r²SCAN-L predicts that Mg2Cd2CoCu3 (P4/mmm) (2 + 2 superlattice) has a density of states N(E) averaged over approximately EF ± 0.4 eV of 0.366 states/eV per atom and a DOS spin polarization near EF of -13.35 %.

r2SCAN predicts that Co6NiPt (P4/mmm) (1 + 1 superlattice) has a density of states N(E) averaged over approximately EF ± 0.4 eV of 0.865 states/eV per atom, a DOS spin polarization near EF of -66.97 % and a maximum local spin moment of 2.066 μ_B.